DFT results

[PBE] LiYS2 [R-3m], neutral S vacancy, 28-atom cell, from the pure elements: formation energy = 4.53 eV
[BLYP] ordered TaW0.5Mo0.5N2 [Cm, No. 8]: density of states within about 0.2 eV of the Fermi level = 0.659 states/eV per atom
[PBEsol] Zr4Se4TeS3, sheet (remark: doubtful): ionization potential = 5.53 eV
[PBE+D3(BJ)] S2Ta [R-3m, No. 166], 2D form, 1 layer thick: mean distance to the nearest neighbour = 2.471 Å, height between the outermost atoms = 3.086 Å, lattice constant a = 3.343 Å
[MACE-MPA-0 (machine-learned potential)] ordered Mg0.5Zn0.5Se [P3m1, No. 156], P_Se (next to 1 Mg and 3 Zn), -0.8% biaxial strain in the (0001) plane, 1/18 doping: substitution energy = 1.51 eV
[PBEsol] (11-20)-oriented PTa surface [P-6m2, No. 187], thickness t = 9.9 Å: density of states within about 0.2 eV of the Fermi level = 0.474 states/eV per atom
[optB86b-vdW] ordered Mg0.75Cd0.25, (0001) thin film, around 10 Å in thickness: density of states within about 0.2 eV of the Fermi level = 0.465 states/eV per atom
[PBE] Li2MnCl4 [Fmmm], neutral Li-on-Mn antisite, 28-atom cell, from the pure elements: formation energy = -0.75 eV
[rev-vdW-DF2] ordered W0.75Mo0.25Se2 [P-6m2, No. 187]: lattice constant a = 3.303 Å, lattice constant c = 26.16 Å
[HSE06] C, P_C in a sheet, 1/32 substitution: ionization potential = 4.95 eV
[PBEsol] AlInO3 [R3c, No. 161]: lattice constant a = 5.150 Å, lattice constant c = 13.34 Å, density = 6.172 g/cm³, mean distance to the nearest neighbour = 1.935 Å, shortest distance between two atoms = 1.893 Å
[bond-order (force field)] wurtzite CdTe [P63mc], (11-20) surface, 11.6 Å film: surface energy = 0.57 J/m²